Crystal, Symmetry, Case, Theory, Result
MgSi₂, R3̄m, "neutral point defect Oᵢ, 48-atom supercell", DFT-PBEsol, DOS within ~0.4 eV of E_F 0.221 states/eV per atom
(010) NbTaAsP surface, Imm2, thickness t = 10.2 Å, DFT-PBE, electron work function 4.7 eV